First-principles data

Crystal & Symmetry & System & Functional & Remark & Result \\
\hline
CuF$_{6}$V & P$\bar{1}$ & - & Boltzmann equation in r2SCAN & without scattering by spins & ratio of κ$_{L}$ in the most conductive direction to that in the least conductive at 300 K (Boltzmann transport, r²SCAN) 2.98; minimum principal component of κ$_{ph}$(300 K) from the BTE at the r²SCAN level 2.04 W/(m·K); average lattice thermal conductivity at 300 K (r2SCAN) 4.08 W/(m·K) \\
Mg14CdZnO16 & P4/mmm & - & Boltzmann equation in r2SCAN & - & ratio of κ$_{L}$ in the most conductive direction to that in the least conductive at 300 K (Boltzmann transport, r²SCAN) 1.02; minimum principal component of κ$_{ph}$(300 K) from the BTE at the r²SCAN level 15.60 W/(m·K); mean fractional phonon linewidth at T = 300 K from r²SCAN Boltzmann transport calculations 1.29 %; average lattice thermal conductivity at 300 K (r2SCAN) 15.7 W/(m·K) \\
O$_{6}$RuY$_{3}$ & R$\bar{3}$ & - & Boltzmann equation in r2SCAN & without scattering by spins & ratio of κ$_{L}$ in the most conductive direction to that in the least conductive at 300 K (Boltzmann transport, r²SCAN) 1.34; minimum principal component of κ$_{ph}$(300 K) from the BTE at the r²SCAN level 6.23 W/(m·K); r2SCAN BTE lattice thermal conductivity at 300 K, averaged over x, y and z 7.64 W/(m·K) \\
Ag$_{2}$AuGe$_{2}$P$_{6}$Si$_{3}$ & Cm & - & Boltzmann equation in r2SCAN & without scattering by electrons; metallic, and in good metals electrons carry most of the heat; the lattice part leaves out scattering by electrons, so may be too high & ratio of κ$_{L}$ in the most conductive direction to that in the least conductive at 300 K (Boltzmann transport, r²SCAN) 1.94; minimum principal component of κ$_{ph}$(300 K) from the BTE at the r²SCAN level 2.80 W/(m·K); r2SCAN BTE lattice thermal conductivity at 300 K, averaged over x, y and z 3.72 W/(m·K) \\
Cd$_{2}$PSb$_{3}$Sn$_{2}$ & C2 & - & Boltzmann equation in r2SCAN+rVV10 & without scattering by electrons & ratio of κ$_{L}$ in the most conductive direction to that in the least conductive at 300 K (Boltzmann transport, r²SCAN) 1.04; minimum principal component of κ$_{ph}$(300 K) from the BTE at the r²SCAN level 4.32 W/(m·K); r2SCAN BTE lattice thermal conductivity at 300 K, averaged over x, y and z 4.39 W/(m·K) \\
SrTeO3 & Pbca & temperature: 300 & Boltzmann equation in r2SCAN & - & ratio of κ$_{L}$ in the most conductive direction to that in the least conductive at 300 K (Boltzmann transport, r²SCAN) 1.15; mode-averaged phonon linewidth normalized by frequency at 300 K with the r2SCAN meta-GGA 3.2 %; relative coherence contribution to the lattice thermal conductivity at 300 K (r2SCAN) 24 % \\
CoTe$_{8}$Zn$_{7}$ & P$\bar{4}$m2 & - & Boltzmann equation in r2SCAN+rVV10 & without scattering by spins & ratio of κ$_{L}$ in the most conductive direction to that in the least conductive at 300 K (Boltzmann transport, r²SCAN) 1.46; minimum principal component of κ$_{ph}$(300 K) from the BTE at the r²SCAN level 14.37 W/(m·K); r2SCAN BTE lattice thermal conductivity at 300 K, averaged over x, y and z 18.79 W/(m·K); mean phonon thermal conductivity κ$_{ph}$ at 300 K and 50 nm grain size calculated using r2SCAN with van der Waals corrections 4.3 W/(m·K) \\
BiGd$_{3}$O$_{3}$ & C2/m & - & Boltzmann equation in r2SCAN & without scattering by spins & ratio of κ$_{L}$ in the most conductive direction to that in the least conductive at 300 K (Boltzmann transport, r²SCAN) 2.03; minimum principal component of κ$_{ph}$(300 K) from the BTE at the r²SCAN level 1.74 W/(m·K); r2SCAN BTE lattice thermal conductivity at 300 K, averaged over x, y and z 2.49 W/(m·K) \\